| Crystal | System | Theory | Remark | 0 K thermochemical threshold energy [eV] |
|---|---|---|---|---|
| gas-phase DEA reaction OsO2 + e⁻ → OsO + O⁻ | - | ωB97M-V//ωB97X-D3(BJ) | not checked against measurements; a ground state's spin is unsure; spin-contaminated; lacks the spin-orbit correction | 4.87 |
| gas-phase dissociative electron attachment e⁻ + n-C3F7OCH3 → CF3CF2CF2OCH2⁻ + H | parent molecule: heptafluoropropyl methyl ether | PBE0-D3(BJ)//ωB97X-D3(BJ) | not checked against measurements | 3.23 |
| NiCl⁻ formation through loss of neutral NH2 in DEA to gaseous NiCl(NH2) | - | PBE0-D3(BJ)//ωB97X-D3(BJ) | not checked against measurements; a ground state's spin is unsure | 1.74 |
| gas-phase dissociative electron attachment e⁻ + InMe2(NSi2H6) → InMe2⁻ + NSi2H6 | - | ωB97M-V//ωB97X-D3(BJ) | not checked against measurements | 2.48 |
| gas-phase dissociative electron attachment e⁻ + Zr(tBu)Cl3 → Zr(tBu)Cl2⁻ (rearranged) + Cl | - | PBE0-D3(BJ)//ωB97X-D3(BJ) | not checked against measurements; a ground state's spin is unsure | 4.22 |
| Cl-loss channel forming HfOCl⁻ in DEA to gaseous HfOCl2 | - | B2GP-PLYP-D3(BJ)//ωB97X-D3(BJ) | not checked against measurements | 3.03 |
| dissociative electron attachment to gas-phase V(NH2)3 forming NH2⁻ and V(NH2)2 | - | r²SCAN-D4//ωB97X-D3(BJ) | not checked against measurements | 2.88 |
| gas-phase ion-pair formation e⁻ + Et2S → CH3CHSCH2CH3⁺ + H⁻ + e⁻ | parent molecule: diethyl sulfide | ωB97M-V//ωB97X-D3(BJ) | not checked against measurements | 9.42 |
| ionizing collision of an electron with a free MoBr2(CO)3 molecule producing MoBr(CO)3 + Br⁺ + 2e | - | ωB97M-V//ωB97X-D3(BJ) | not checked against measurements; a ground state's spin is unsure | 14.18 |
| gas-phase ion-pair formation e⁻ + Ti(NMe2)(OH)2 → Ti(NMe2)(OH)⁺ + OH⁻ + e⁻ | - | PBE0-D3(BJ)//ωB97X-D3(BJ) | not checked against measurements | 9.71 |
| the gas-phase ion-pair formation e⁻ + SnHEt2 → SnHEt⁻ + C2H5⁺ + e⁻ | - | CCSD(T)//ωB97X-D3(BJ) | not checked against measurements | 8.64 |
| ionizing collision of an electron with a free CCl3I molecule producing CCl2I + Cl⁺ + 2e | - | CCSD(T)//ωB97X-D3(BJ) | - | 15.76 |